Compound; Symmetry; Theory; Remark; Result
ZnCr2O4; #227; PBEsol+U; on the crystal relaxed again in that; ε_inf 5.12
BaMn2Sb2; #139; PBE+U; in its own antiferromagnetic order; net spin moment 0.0 μB per atom